La2Co3PtAs4 [P-4m2, tetragonal], neutral arsenic vacancy defect (Vac_As) (site 3 of 3), 30-atom simulation cell, with respect to the elemental phases; r2SCAN; ΔEf 3.8 eV
TaPdCu4 [F-43m], neutral Pd-on-Ta antisite, 24-atom cell, from the pure elements; MS0 (remark: doubtful: it includes the strain energy of another functional's geometry); ΔEf 0.6 eV
Mg3ZnGa4 [P-1, triclinic], neutral zinc-on-gallium antisite (Zn_Ga), 32-atom simulation cell, with respect to the elemental phases; vdW-DF2 (remark: doubtful: it includes the strain energy of another functional's geometry); ΔEf -0.2 eV
Ta2WMo [F-43m], neutral Mo vacancy, 32-atom cell, from the pure elements; MACE-MPA-0 (machine-learned potential); ΔEf 4.0 eV